Computed values

formula & symmetry & system & method & remark & result \\
\hline
glassy InGaZnO$_{4}$ & - & Ga atom (neighbours O at 1.83, 1.85, 1.86 and 1.87 Å; nearest metal Zn at 3.08 Å; 2.39 Å from the defect) at interstitial H (charge 0; as H on metal; nearest metals Zn at 1.7 Å, Ga at 2.4 Å, In at 2.7 Å, Zn at 2.8 Å and Ga at 2.9 Å) & HSE06 on r2SCAN geometries & a learned potential made the glass; the structure isn't a minimum in HSE06; this method's Ga and In couplings were 30 to 70% too small in two measured radicals; the isotropic part lacks core polarization; this form is never the stable one in HSE06 & isotropic average Tr(A)/3 of the ⁶⁹Ga hyperfine tensor -40.1 MHz; ⁶⁹Ga hyperfine tensor eigenvalue closest to zero -39.4 MHz; ⁶⁹Ga hyperfine coupling A$_{yy}$ (intermediate-magnitude principal value) -39.6 MHz; largest-magnitude principal value of the ⁶⁹Ga hyperfine tensor -41.5 MHz \\
methylated amorphous SiO2 (a model of SiOCH), with 2.8 Si-CH3 and 1.4 OH per nm² & - & tricarbonyl(trimethylenemethane)ruthenium adsorbed on a full inhibitor layer of bis(dimethylamino)dimethylsilane (bound by SiMe2(NMe2)2 + H* → SiC4H12N* + C2H7N; 0.7 per nm²), 1.45 nm² cell & r2SCAN+rVV10 & not checked against measurements; one patch of a glass that a learned potential made; the slab may have a lower form & energy change on adsorption of the intact molecule (negative if bound) -0.59 eV \\
β-Si3N4 & P63/m & interstitial O, neutral & PBEsol & - & on-site spring constant k$_{min}$ of oxygen in the most compliant direction 5.1 eV/Å²; intermediate principal value of the onsite force-constant tensor Φ$_{ii}$ of the oxygen atom 13.0 eV/Å²; on-site IFC of O (stiffest axis) 24.3 eV/Å² \\
clean copper (111) surface & - & ordered monolayer of the alkyne C6H10 (R-C≡CH → RCC* + ½ H2, R = butyl), molecular coverage 3.64 nm⁻², 1 per periodic cell & rev-vdW-DF2 & this kind of calculation missed its lab check; such changes were mostly too negative & work function difference (coated minus uncoated) -1.77 eV \\
Si$_{4}$O$_{5}$N$_{2}$ with an amorphous structure & - & reaction Si-N + NH3 → Si-NH2 + H-N of one molecule with one Si-N bond, single bond of length 1.81 Å chosen for a low saddle-point energy, nearest neighbours 2 O and 2 N for the attacked Si and 3 Si for the leaving N, angles to the bond at the latter 86° and 150° & r2SCAN on r2SCAN+rVV10 geometries & not checked against measurements; a learned potential made the glass; other bonds change too & energy of the molecular precursor state relative to the gas-phase molecule plus the empty glass -0.72 eV \\
(010) surface of β-Ga$_{2}$O$_{3}$, hydroxylated with 5.8 terminal and 5.8 bridging OH groups per nm², following replacement of 8.7 of these groups per nm² with bromine atoms & - & 1.37 nm² slab cell & r2SCAN+rVV10 & a rebuilt layer, which a real surface needn't reach & average Bader atomic charge before the modification, for lifted surface Ga bonded to 4 of the added Br 1.95 e; average Bader charge after modification on lifted surface Ga bonded to 4 added Br 1.41 e \\
gas-phase ion-pair process e⁻ + GeF$_{2}$(OH) → GeF$_{2}$⁺ + OH⁻ + e⁻ & - & - & CCSD(T)//ωB97X-D3(BJ) & not checked against measurements & 0 K thermochemical limit for the reaction 11.75 eV \\
a single Mo adatom on Ru(0001) with Ti in a quarter of its top layer & - & - & RPBE & the same calculation in r2SCAN+rVV10 missed its lab check on metal adatoms; the added element's arrangement is assumed & adsorption energy relative to the free atom (negative = bound) -5.254 eV \\